1. Al5PSb4 (I-4), +2.4% biaxial strain in the (001) plane: DFT (PBEsol) lowest optical phonon at the zone centre (negative if imaginary) 80.72 cm⁻¹, mean lattice thermal conductivity at 300 K 22.98 W/(m K), lattice thermal conductivity across the c axis at 300 K 23.48 W/(m K), lattice thermal conductivity along the c axis at 300 K 21.97 W/(m K), mean lattice thermal conductivity at 300 K with a single isotope of each element 23.35 W/(m K)